amorphous SiO2 network, one Cl2 molecule / rev-vdW-DF2 on r2SCAN+rVV10 geometries (remark: not checked against measurements; a learned potential made the glass) / gas permeation barrier, taken as the maximum insertion energy along the easiest path through the glass with respect to the free gas (median of 5 supercells) 1.37 eV / activation energy for diffusion, from the most stable site to the top of the easiest path through the glass (median of 5 cells) 1.85 eV